Calculated properties

Within RPBE ΔSCF on r²SCAN+rVV10 geometries, a B atom (in B2H5; bonded to 3 H and B, and to 2 Ru of the surface) of reacted B2H6 (split into B2H5 (on Ru) and H (on Ru)) on bare (0001)-oriented ruthenium surface (coverage 0.99 per nm²) (remark: its lab check passed, but had no case like this; other products may be lower) is found to have an E_B(B 1s) (E_F = 0, calibrated to one experimental line) of 189.32 eV. Within ωB97X-D3(BJ), gaseous YO(OH) (name: hydroxooxoyttrium) is found to have a zero point energy (ZPE) of 0.401 eV. Within r²SCAN+rVV10//rev-vdW-DF2, the decomposition of chemisorbed or physisorbed SiClF3 to surface-bound SiF3 and Cl on Co/Si-terminated CoSi(100) (remark: the same calculation in rev-vdW-DF2 missed its lab check; DFT didn't follow the whole path; the slab's lower magnetic state isn't used) is found to have an E_a from the adsorbed reactant of 0.45 eV and a transition-state energy referenced to the vapour-phase reactant of -0.09 eV. the CH2NC/Ni(111) adsorption system was studied in rev-vdW-DF2, where its Bader charge on the adsorbate (net) equals -0.29 e, its change in work function due to adsorption of one adsorbate per 0.85 nm² equals -0.72 eV and its upper end of the adsorbate's harmonic vibrational spectrum equals 3097 cm-1. the gas-phase ion-pair process e⁻ + SO(OH) → SO⁺ + OH⁻ + e⁻ was studied in CCSD(T)//ωB97X-D3(BJ) (remark: not checked against measurements), where its thermochemical onset at 0 K equals 11.31 eV. CaZrO3 perovskite ((001) film at -3% biaxial strain, space group P21/m, pseudocubic axes a ≤ b) was studied in PBEsol (remark: not checked against measurements), where its unit-cell edge length a equals 3.871 Å, its lattice constant b equals 3.871 Å, its unit-cell edge length c equals 4.082 Å, its V per formula unit equals 61.14 Å^3, its mean bridging-anion bond angle between neighbouring octahedra equals 143.4 degrees and its maximum lattice angle deviation from 90° equals 2.0 degrees. Within r²SCAN on r²SCAN+rVV10 geometries, a C atom (bonded to 2 H, C and Ru) of intact adsorbed RuCpEt(CO)2 on Mo(110)-(2×1)-O (θ = 1/2, 3-fold hollow sites) (coverage 0.89 per nm²) is found to have a ground-state q_Bader(C) of -0.13 e, a Bader charge of C with the core hole (hole charge included) of -1.05 e and a Bader electron gain ΔN of the adsorbate in response to core ionization (overestimates the transferred charge) of 0.71. Within ωB97X-D3(BJ), gaseous SnCl3(NSi2H6)⁻ (doublet, anion of: trichloro(disilylamido)tin) is found to have a largest Cl–Sn–N bond angle of 101 degrees. Within HSE06 ΔSCF on r²SCAN+rVV10 geometries, a surface Zn atom (bonded to 3 O, and to N of the adsorbate; 1.6 Å below the adsorbate-free surface's top heavy atom) beside intact adsorbed HNMe2 on bare a-InGaZnO4 surface (coverage 0.86 per nm²) (remark: its lab check passed, but had no case like this; one small patch, and a learned potential made the glass; its calibration, in a metal, may not carry over) is found to have a binding energy E_b of the zinc 2p3/2 level with respect to the vacuum level of the surface without adsorbates (calibrated to one measured line) of 1027.47 eV. thermal atomic layer deposition of iridium on Ir(111) from iridium acetylacetonate (Ir(acac)3) and NH3 (doses: 10 Pa for 2 s then 100 Pa for 10 s, with 5 s purges, acac: acetylacetonate) was studied in a mean-field microkinetic model on optB88-vdW//rev-vdW-DF2 (worse than guessing on published processes) (remark: this model missed its lab check; the model has no sink for the precursor's carbon, so any that stays limits growth; self-limited growth, with solid C favoured), where its net GPC (Ir, 300 °C) equals 0.46 atoms/nm². Within RPBE on rescaled r²SCAN geometries, a free-standing 0.37 nm thick (111) film of TiN in Fm-3m (3 atomic layers, both faces Ti-terminated, 300 K, current along [1-21]) (remark: not checked against measurements) is found to have a width-normalised ballistic conductance for a chemical potential shift of -0.2 eV of 3.09 G₀/nm, a width-normalised ballistic conductance for a chemical potential shift of -0.1 eV of 4.67 G₀/nm, a width-normalised ballistic conductance for a chemical potential shift of +0.1 eV of 4.99 G₀/nm and a width-normalised ballistic conductance for a chemical potential shift of +0.2 eV of 5.38 G₀/nm. A Si dangling bond (backed by three Si, a centre of the Pb family) near the interface of HfO2 on SiO2 on Si(110) (0.9 Å into the Si from interface 1, the upper (110) face of Si against SiO2) was studied in HSE06 (remark: one site in one model; this method failed its lab check), where its energy of the +1/0 charge transition level above the valence-band maximum of silicon equals 0.32 eV, its trap depth below the Si conduction band, +1/0 transition equals 0.81 eV, its ε(+1/0) − E_VBM, a-SiO2 equals 3.86 eV, its energy from the +1/0 transition level up to the amorphous SiO2 CBM equals 3.61 eV, its ε(+1/0) − E_VBM, a-HfO2 equals 3.17 eV and its energy from the +1/0 transition level up to the amorphous HfO2 CBM equals 2.38 eV. Within B3LYP-D4/C-PCM with no outer waters, aqueous-phase [MgF(OH)(H2O)4] (distorted octahedral, singlet) is found to have a bond length r(O-H) at the H bearing the most positive charge of 0.970 Å, an E_ZPE of 289.0 kJ/mol and a CN_Mg of 6. Within PBEsol, (Lu, Ta) co-doped monoclinic Hf0.5Zr0.5O2 (P21/c) with 12.5% Lu and 12.5% Ta on the cation sites (stress-free, one quasi-random Hf12Zr12Lu4Ta4O64 cell) (remark: not checked against measurements) is found to have an energy relative to the polar o-phase (Pca2_1) of -46.7 meV per formula unit. the elementary step HCO* → CH* + O* on the Ni-terminated (100) surface of δ-Ni2Si (axes b < a < c) was studied in optB88-vdW//rev-vdW-DF2 (remark: the same calculation in rev-vdW-DF2 missed its lab check), where its E_a from the adsorbed reactant equals 1.07 eV. the removal of one fluorine atom from an isolated HOF molecule to leave OH was studied in PBE0-D3(BJ)//ωB97X-D3(BJ) (remark: not checked against measurements), where its dissociation energy at 0 K equals 1.94 eV. Within detailed balance with unit sticking on optB88-vdW//rev-vdW-DF2, SiHCl3/C54-TiSi2(131) (Si/Ti-terminated, axis convention a < b < c) (remark: the same calculation in rev-vdW-DF2 missed its lab check on binding energies) is found to have a log10 of the desorption rate constant in s⁻¹ at 200 °C of 5.9, a log10 of the desorption rate constant in s⁻¹ at 300 °C of 7.7 and a log10 of the desorption rate constant in s⁻¹ at 400 °C of 8.9. Within ωB97M-V//ωB97X-D3(BJ), the gas-phase dissociative ionization e⁻ + Mn(EtCp)2 → Mn(EtCp) + EtCp⁺ + 2 e⁻ (remark: not checked against measurements; far from the other functionals; a ground state's spin is unsure) is found to have a thermochemical onset at 0 K of 11.06 eV. Within B3LYP-D4/C-PCM, the third intermediate in the aqueous cleavage of the Si-N bond of Si(NH2)2F-NHSiH3 (a cluster model of silicon nitride) by F⁻ (6 further explicit waters, etchant at 1 mol/L, associative path; at this point: adduct) is found to have a Si–N_LG distance (LG: leaving group) of 1.738 Å, a new Si–O bond length of 1.672 Å and an angle subtended at the central atom by the added group and the leaving group of 119 degrees. A loss peak (mostly the bend of OH bonded to two Hf) in the infrared difference spectrum (after less before, reacting groups only, field normal to the surface, 20 cm-1 line width) of the step O-H* + SiMe3(NMe2) → O-SiMe3* + HNMe2 on hydroxylated (001) surface of monoclinic HfO2 with 7.6 bridging OH groups per nm² (1.1 nm² cell) was studied in r²SCAN+rVV10 (remark: such values missed their lab check in r2SCAN+rVV10; the product may have lower forms), where its harmonic frequency ω equals 1108 cm-1. the removal of one fluorine atom from an isolated SiF(NH3) molecule to leave Si(NH3) was studied in B2GP-PLYP-D3(BJ)//ωB97X-D3(BJ) (remark: not checked against measurements), where its dissociation energy at 0 K equals 5.87 eV. gaseous Mo(CO)2(N2) (name: dicarbonyl(dinitrogen)molybdenum) was studied in PBE0-D3(BJ)//ωB97X-D3(BJ) (remark: not checked against measurements; a ground state's spin is unsure), where its ionization energy (adiabatic) equals 7.58 eV. wurtzite Al0.67Sc0.33N doped with 4.17% B on the cation sites (stress-free, one quasi-random Al30Sc16B2N48 cell) was studied in HSE06 (remark: this method missed its lab check), where its theoretical VBM–CBM gap (counting any defect levels) equals 4.01 eV. aniline adsorbed on hydroxylated bixbyite In2O3(111), with 3.4 bridging OH per nm² (coverage 0.56 per nm², intact) was studied in r²SCAN+rVV10 (remark: not checked against measurements; a bond of the surface opens), where its adsorbate binding energy E_b (more negative = stronger binding) equals -1.66 eV.